DFT results

Formula; Space group; Case; Theory; Remark; Result
Ag2ZnSnS4; I-42m; biaxial ε_∥ = +0.8%, (100) plane; PBEsol+D3(BJ); -; computed bandgap 0.26 eV
GaN5O14; I-4; at 4.5 GPa; HSE06@PBE; -; computed bandgap 4.19 eV
NaMgNdHg; F-43m; -; SevenNet-l3i5 (machine-learned potential); "not the ground state; without LO-TO splitting"; ω_max(Γ) 142 1/cm
Pb2CuTlO5; P4/mmm; -; MACE-MPA-0 (machine-learned potential); -; formation enthalpy -0.87 eV/atom